First-principles data

compound & space group & functional & total magnetic moment per atom [μ_B/atom] \\
\hline
Cl6 Mo1 V1 & P$\bar{3}$1m, No. 162 & optB88-vdW & 0.5 \\